First-principles data

Within r2SCAN+rVV10, the (001) surface of SrAgCrTe3 (P21/m) (9.4 Å film) is found to have a magnetic moment per atom of 0.51 Bohr magnetons per atom.
Within r2SCAN, a nanosheet of CoSb₂O₃Br₂ (P1̄) (2-layer) (remark: not the ground state) is found to have a magnetic moment per atom of 0.38 Bohr magnetons per atom.